Calculated properties

- rhombohedral CsInS2 in R-3m: HSE06 mean electron mass 0.23 m_e
- CsBe4As3 in P4/mmm: PBEsol mean electron mass 0.35 m_e
- rhombohedral Cd5Zn2Se7 in R3m: r2SCAN mean electron mass 0.10 m_e
- trigonal LuCuP2Se6 in P-31c: r2SCAN+D3(BJ) mean electron mass 0.78 m_e